formula & symmetry & case & theory & surface energy [J/m2] \\
\hline
LiBe4In4Al5Si6N20(0 1 0) surface & No. 7 & - & DFT (r2SCAN) & 1.77 \\
MnFeTe2(1 0 2) surface & No. 51 & - & r2SCAN+rVV10 & 0.52 \\
WReCo2B2(1 1 2) surface & No. 31 & without spin polarization & DFT (r2SCAN) & 3.23 \\
Mn2NiSb(0 1 0) surface & No. 31 & - & DFT (r2SCAN) & 0.56 \\
MnCu4Sn(3 3 1) surface & No. 216 & - & DFT (r2SCAN) & 1.47 \\
GeSiH2(1 0 0) surface & No. 198 & - & DFT (r2SCAN) & 0.76 \\
AgNi3Fe2O4(BO3)2 & P21/c & (101) surface & r2SCAN+U & 1.11 \\
Fe3As(10-10) surface & No. 194 & - & DFT (r2SCAN) & 1.05 \\
rock-salt CaS(1 0 0) surface & - & - & DFT (r2SCAN) & 0.51 \\
FeNi3Ge3As(1 0 1) surface & No. 6 & - & DFT (r2SCAN) & 1.35 \\
NbMoO3BrF4(0 0 1) surface & No. 2 & - & r2SCAN+rVV10 & 0.07 \\
La2Th3(0001) surface & No. 166 & - & r2SCAN+rVV10 & 1.00 \\